ordered Ba$_{3.5}$Ca$_{0.5}$IrO$_6$ in R32, no. 155
functional: DFT-r2SCAN
hole effective density of states (Nv) at room temperature: 8.8e+19 per cm³
VB1–VB2 splitting in the spin channel of the VBM: 0.05 eV
energy distance to the opposite-spin VBM: 0.15 eV

La$_2$AgO$_4$ in I4/mmm, no. 139
functional: DFT-r2SCAN
CIELAB lightness L*: 33
CIELAB a*: 1
b* value: -7
CIELAB chroma C*: 7

MgZrAs$_2$ in R$\bar{3}$m, no. 166
functional: DFT-r2SCAN
λ at the reflectance dip: 500 nm
R$_{min}$ at the reflectivity dip: 29 %

Y$_3$Mg$_2$RhIr$_2$Zn in Amm2, no. 38
functional: DFT-r2SCAN
CIELAB lightness L*: 79
CIELAB a*: 1
b* value: -2
CIELAB chroma C*: 2

IrPd4In5 in P4/mmm
functional: DFT-r2SCAN
interband contribution to ε$_2$ at 3 eV: 9.5
interband contribution to ε$_2$ at 5 eV: 7.7

Fe$_8$Co$_2$Si in C2/m, no. 12
functional: DFT-r2SCAN
principal component of the electric field gradient at the cobalt site: -2.03 ×10²¹ V/m²
asymmetry parameter η of the Co EFG tensor: 0.89
unsigned quadrupole coupling constant (QCC) of Co: 20.7 MHz
Co NQR frequency ν$_{NQR}$ (highest line): 4.05 MHz
principal component of the electric field gradient at the silicon site: 1.76 ×10²¹ V/m²
asymmetry parameter η of the Si EFG tensor: 0.49

KTi₅Se₈ in C2/m, no. 12
functional: DFT-HSE06
theoretical smallest direct band-gap energy E$_g$,dir: 0.72 eV

Ge$_2$IF$_3$ in C222$_1$, no. 20
functional: r2SCAN+rVV10
electron DOS effective mass: 1.9 mₑ
electron effective density of states (Nc) at room temperature: 6.4e+19 per cm³
gap to the next-higher conduction band: 0.03 eV
hole effective mass m$_p$*: 1.3 mₑ
hole density-of-states effective mass: 2.9 mₑ
hole effective density of states (Nv) at room temperature: 1.2e+20 per cm³

Th$_3$PuO$_8$ in R$\bar{3}$m, no. 166
functional: r2SCAN+U
magnitude of the spin contribution to the plutonium magnetic moment in the presence of SOC: 3.51 Bohr magnetons
total spin moment (SOC included): 3.86 μB per formula unit

Sc$_2$Mn$_3$Si in P6$_3$/mmc, no. 194
functional: DFT-r2SCAN
average spin moment m$_s$ per Mn site including the moments it induces: 2.61 Bohr magnetons

C$_{10}$H$_{12}$O$_{14}$Y$_2$ in P$\bar{1}$, no. 2
functional: r2SCAN+rVV10
principal component of the electric field gradient at the yttrium site: -3.95 ×10²¹ V/m²
asymmetry parameter η of the Y EFG tensor: 0.71

Ca$_2$Bi$_{10}$O$_{17}$ in P1, no. 1
functional: r2SCAN+rVV10
closest Bi–O contact distance: 2.02 angstrom
closest Ca–O contact distance: 2.23 angstrom